Simulation summary

We ran r²SCAN on a B_Ta center in B-tantalum pentoxide (remark: this charge state isn't settled) and found that its distance from the B atom to its nearest neighbour, O (charge +4) is 1.46 Å, its displacement of the B atom from the lattice site (charge +4) is 1.68 Å, its distance from the B atom to its nearest neighbour, O (charge +3) is 1.37 Å, its displacement of the B atom from the lattice site (charge +3) is 1.40 Å, its distance from the B atom to its nearest neighbour, O (charge +2) is 1.39 Å and its displacement of the B atom from the lattice site (charge +2) is 1.18 Å. When a B_O center in rhombohedral barium titanate is calculated with r²SCAN, the distance from the B atom to its nearest neighbour, O (charge +5) is 1.38 Å, the displacement of the B atom from the lattice site (charge +5) is 2.50 Å, the distance from the B atom to its nearest neighbour, Ti (charge -2) is 2.06 Å, the displacement of the B atom from the lattice site (charge -2) is 0.05 Å, the distance from the B atom to its nearest neighbour, Ti (charge -3) is 2.02 Å and the displacement of the B atom from the lattice site (charge -3) is 0.03 Å. We ran HSE on a B_Y center in YAG garnet and found that its distance from the B atom to its nearest neighbour, O (charge -2) is 1.42 Å and its displacement of the B atom from the lattice site (charge -2) is 1.61 Å. We ran HSE on a B_Sn center in alpha-tin monoxide and found that its distance from the B atom to its nearest neighbour, O (charge +1) is 1.37 Å and its displacement of the B atom from the lattice site (charge +1) is 1.28 Å. When a B_Hf center in HfZrO4 (HZO) (space group Cmmm) is calculated with HSE (remark: this charge state isn't settled), the distance from the B atom to its nearest neighbour, O (charge +3) is 1.41 Å, the displacement of the B atom from the lattice site (charge +3) is 0.98 Å, the distance from the B atom to its nearest neighbour, O (charge +2) is 1.44 Å, the displacement of the B atom from the lattice site (charge +2) is 0.88 Å, the distance from the B atom to its nearest neighbour, O (charge -1) is 1.40 Å and the displacement of the B atom from the lattice site (charge -1) is 1.18 Å. We ran DD-RSH-CAM on interstitial B in beta-Ga2O3 (space group C2/m) (remark: this charge state isn't settled) and found that its distance from the B atom to its nearest neighbour, O (charge +3) is 1.47 Å and its distance from the B atom to its nearest neighbour, O (charge +1) is 1.33 Å. When B on O's site in rutile TiO2 (space group P42/mnm) is calculated with r²SCAN, the distance from the B atom to its nearest neighbour, O (charge +5) is 1.48 Å, the displacement of the B atom from the lattice site (charge +5) is 1.79 Å, the distance from the B atom to its nearest neighbour, O (charge +4) is 1.47 Å and the displacement of the B atom from the lattice site (charge +4) is 1.80 Å. When a B_i center in ferroelectric lithium tantalate (space group R3c) is calculated with DD-RSH-CAM, the distance from the B atom to its nearest neighbour, O (charge +3) is 1.35 Å, the distance from the B atom to its nearest neighbour, O (charge +1) is 1.47 Å and the distance from the B atom to its nearest neighbour, O (charge -1) is 1.40 Å. When a B_Ce center in ceria (CeO2) is calculated with HSE, the distance from the B atom to its nearest neighbour, O (charge +3) is 1.44 Å, the displacement of the B atom from the lattice site (charge +3) is 1.03 Å, the distance from the B atom to its nearest neighbour, O (charge -1) is 1.37 Å and the displacement of the B atom from the lattice site (charge -1) is 1.42 Å. We ran r²SCAN on a B_Sc center in cubic scandium oxide (on the 24d site with 6 O neighbours at a mean 2.12 Å) and found that its distance from the B atom to its nearest neighbour, O (charge +4) is 1.40 Å, its displacement of the B atom from the lattice site (charge +4) is 0.98 Å, its distance from the B atom to its nearest neighbour, O (charge +3) is 1.45 Å, its displacement of the B atom from the lattice site (charge +3) is 0.78 Å, its distance from the B atom to its nearest neighbour, O (charge +1) is 1.40 Å and its displacement of the B atom from the lattice site (charge +1) is 0.95 Å. We ran r²SCAN on a B_i center in ZrO2 (zirconia) (space group P42/nmc) and found that its distance from the B atom to its nearest neighbour, O (charge +3) is 1.48 Å. We ran HSE on a B_i center in α-tellurium dioxide (remark: this charge state isn't settled) and found that its distance from the B atom to its nearest neighbour, O (charge +3) is 1.35 Å, its distance from the B atom to its nearest neighbour, O (charge +1) is 1.39 Å, its distance from the B atom to its nearest neighbour, O (charge 0) is 1.37 Å and its distance from the B atom to its nearest neighbour, O (charge -2) is 1.35 Å. We ran DD-RSH-CAM on B on Si's site in HfSiO4 (space group I41/amd) and found that its distance from the B atom to its nearest neighbour, O (charge +3) is 1.32 Å, its displacement of the B atom from the lattice site (charge +3) is 0.56 Å, its distance from the B atom to its nearest neighbour, O (charge +2) is 1.38 Å, its displacement of the B atom from the lattice site (charge +2) is 0.52 Å, its distance from the B atom to its nearest neighbour, O (charge +1) is 1.38 Å and its displacement of the B atom from the lattice site (charge +1) is 0.51 Å. We ran r²SCAN on a B_i center in rhombohedral yttrium oxyfluoride and found that its distance from the B atom to its nearest neighbour, O (charge +3) is 1.37 Å, its distance from the B atom to its nearest neighbour, O (charge +1) is 1.43 Å, its distance from the B atom to its nearest neighbour, O (charge 0) is 1.50 Å, its distance from the B atom to its nearest neighbour, O (charge -2) is 1.41 Å and its distance from the B atom to its nearest neighbour, O (charge -3) is 1.48 Å. When interstitial B in cubic SrTiO3 (space group Pm-3m) is calculated with r²SCAN, the distance from the B atom to its nearest neighbour, O (charge +3) is 1.37 Å. We ran r²SCAN on a B_Ge center in alpha-quartz germanium dioxide and found that its distance from the B atom to its nearest neighbour, O (charge +1) is 1.35 Å, its displacement of the B atom from the lattice site (charge +1) is 0.45 Å, its distance from the B atom to its nearest neighbour, O (charge 0) is 1.42 Å, its displacement of the B atom from the lattice site (charge 0) is 0.10 Å, its distance from the B atom to its nearest neighbour, O (charge -1) is 1.47 Å and its displacement of the B atom from the lattice site (charge -1) is 0.06 Å.